When gaseous pyrrole is calculated with ωB97M-V//ωB97X-D3(BJ), the vertical ionization energy is 8.29 eV and the IP_ad is 8.08 eV.